[DD-RSH-CAM] rhombohedral Sb₂Te₃ [R-3m, no. 166], Ba_Sb center: r_min(Ba–Te), charge state q = -1 = 3.32 Å, barium displacement from the lattice site in the -1 charge state = 0.14 Å